Simulation summary

According to r²SCAN, UVC2 in Pnma has an electronic DOS at the Fermi energy of 0.79 per eV per atom.
According to r2SCAN+rVV10, Co2SnTa4Se12 in C2/m has an electronic DOS at the Fermi energy of 0.096 per eV per atom.
According to r²SCAN, Ca2MgTcO6 in P21/c has an electronic DOS at the Fermi energy of 0.16 per eV per atom.
At the r²SCAN level, Y4Mg2C in Cmmm shows an electronic DOS at the Fermi energy of 0.45 per eV per atom.
At the r2SCAN+rVV10 level, In2Po3 in Imm2 shows an electronic DOS at the Fermi energy of 0.015 per eV per atom.
According to r²SCAN, FeB in I41/amd has an electronic DOS at the Fermi energy of 0.42 per eV per atom.
According to r2SCAN+U, BiCuIrO5 in P-1 has an electronic DOS at the Fermi energy of 0.27 per eV per atom.
At the r²SCAN level, Zr3Pd4Sb4 in Pm shows an electronic DOS at the Fermi energy of 0.19 per eV per atom.
At the r²SCAN level, CoRuIr2 in I4/mmm shows an electronic DOS at the Fermi energy of 1.09 per eV per atom.
According to r²SCAN, YMg7Ag5 in Imm2 has an electronic DOS at the Fermi energy of 0.48 per eV per atom.
At the r²SCAN level, Zr4Co3Ge in Pm shows an electronic DOS at the Fermi energy of 0.58 per eV per atom.
At the r²SCAN level, Sr2PdAuAs2 in P-6m2 shows an electronic DOS at the Fermi energy of 0.19 per eV per atom.
At the r²SCAN level, Sr2AgIn in P21/m shows an electronic DOS at the Fermi energy of 0.65 per eV per atom.
According to r²SCAN, Hf2Fe in Fd-3m has an electronic DOS at the Fermi energy of 0.63 per eV per atom.
At the r²SCAN level, Ti3Cu2O in P4132 shows an electronic DOS at the Fermi energy of 0.67 per eV per atom.
According to r²SCAN, Rb2YbP2O7 in C2/c has an electronic DOS at the Fermi energy of 0.13 per eV per atom.